| compound | symmetry | case | expt. | functional | conduction band minimum below the vacuum level [eV] |
|---|---|---|---|---|---|
| Si2N2O | Cmc21 | (110) surface, 18.8 Å film | - | PBEsol | 2.98 |
| GeSnO4 | Cmmm | (010) surface, 6.6 Å film | - | rev-vdW-DF2 | 6.49 |
| anatase hafnia | - | (100) face, film thickness 8.0 Å | HfO2 (phase not stated): electron affinity 2.7 eV | PW91 | 2.35 |
| Al2CTe | R3m | (11-20) face, film thickness 3.6 Å | - | PBEsol | 3.61 |